DFT results

Q: What does HSE06@PBE give for MgZnF4 (space group Cmmm) (+3% shear strain between [010] and [001])?
A: The calculated VBM–CBM gap is 7.29 eV.

Task: estimate the MACE-MPA-0 (machine-learned potential) result for AuInO$_{2}$ (space group P6$_{3}$/mmc, hexagonal).
Answer: cell volume per atom 15.6 Å³/atom

Q: What does DFT-r2SCAN give for TiTaAl$_{6}$ (space group P4/mmm, tetragonal)?
A: The ΔH$_{f}$ is -0.41 eV per atom.

Task: estimate the PBE0 result for ZnSnN2 (space group R3m) (on the lattice of ZnGeN2).
Answer: calculated VBM–CBM gap 0.80 eV

Task: estimate the DFT-PBE result for ScAlN2 (space group P4/mmm) (-1.5% biaxial strain in the (100) plane).
Answer: c lattice constant 4.283 Å, D$_{calc}$ 4.174 g/cm3, average nearest-neighbor distance ⟨d$_{NN}$⟩ 2.141 Å, min. Al–1NN distance 2.141 Å, distance from Al to its farthest first-shell neighbor 2.155 Å and ε$_{⊥}$ (normal to the (100) plane) 0.627 %

Task: estimate the AM05 result for TaNb$_{2}$P$_{3}$ (space group I4/mmm, tetragonal) (at 12 GPa).
Answer: electronic density of states near the Fermi level (within about 0.2 eV) 0.676 states/eV per atom

Q: What does PBE+D3(BJ) give for Sb$_{4}$As$_{3}$I$_{3}$ (space group Cm, monoclinic)?
A: The electronic density of states near the Fermi level (within about 0.2 eV) is 0.147 states/eV per atom.

Q: What does DFT-PBE give for Al$_{2}$AsP (space group P$\bar{4}$m2, tetragonal) (-1.5% uniaxial strain parallel to [110])?
A: The a is 3.952 Å, the c lattice constant is 5.644 Å, the D$_{calc}$ is 3.012 g/cm3, the average nearest-neighbor distance ⟨d$_{NN}$⟩ is 2.414 Å, the min. Al–1NN distance is 2.399 Å and the distance from Al to its farthest first-shell neighbor is 2.458 Å.